DFT results

DFT (r2SCAN) run on ZnBeO₂ (I-42d, No. 122) finished: mean net atomic charge of Zn from Bader analysis = 1.27 e, mean net atomic charge of Be from Bader analysis = 1.76 e, mean net atomic charge of O from Bader analysis = -1.51 e
r2SCAN+rVV10 run on Rb2LiAlBi2 (Ibam) finished: electric field gradient Vzz at Bi = -34.4 ×10²¹ V/m², η of the EFG at Bi = 0.03, magnitude of the Bi quadrupole coupling constant = 351 MHz, frequency of the uppermost Bi NQR line = 58.4 MHz